Calculated properties

r2SCAN+rVV10 gives the reaction MoCl5 → MoCl4* + Cl* at a full inhibitor layer of (dimethylamino)trimethylsilane (bound by SiMe3(NMe2) → SiC5H14N* + ½ H2; 2.2 per nm²) on bare Ru(10-10) (0.92 nm² cell) (remark: r2SCAN+rVV10's magnetism here may be an artefact) an interatomic distance between the reacting molybdenum and chlorine atoms at the transition state of 3.31 Å, an interatomic distance between the reacting molybdenum and ruthenium atoms at the transition state of 2.65 Å and an interatomic distance between the reacting chlorine and ruthenium atoms at the transition state of 2.45 Å. r2SCAN+rVV10 gives the reaction MoO2Cl2 → MoO2Cl* + Cl* at a full inhibitor layer of (dimethylamino)trimethylsilane (bound by SiMe3(NMe2) → SiC5H14N* + ½ H2; 2.0 per nm²) on clean (111) surface of rhodium (0.99 nm² cell) (remark: r2SCAN+rVV10's magnetism here may be an artefact) an interatomic distance between the reacting molybdenum and chlorine atoms at the transition state of 2.35 Å, an interatomic distance between the reacting molybdenum and rhodium atoms at the transition state of 3.38 Å and an interatomic distance between the reacting chlorine and rhodium atoms at the transition state of 2.54 Å. r2SCAN+rVV10 gives the reaction MoCl5 → MoCl4* + Cl* at a full inhibitor layer of CF3C2H4SH (bound by CF3C2H4SH → C3H4SF3* + ½ H2; 5.6 per nm²), less one molecule per cell, on clean TiN (100) facet (1.78 nm² cell) an interatomic distance between the reacting molybdenum and chlorine atoms at the transition state of 2.82 Å and an interatomic distance between the reacting chlorine and titanium atoms at the transition state of 3.10 Å. r2SCAN+rVV10 gives the reaction MoCl5 → MoCl4* + Cl* at a full inhibitor layer of acetone (bound by acetone → C3H5O* + ½ H2; 4.7 per nm²) on clean (110) surface of tungsten (1.48 nm² cell) (remark: an unconfirmed saddle; the inhibitors move aside, over an unknown barrier) an interatomic distance between the reacting molybdenum and chlorine atoms at the transition state of 2.49 Å and an interatomic distance between the reacting chlorine and tungsten atoms at the transition state of 3.03 Å.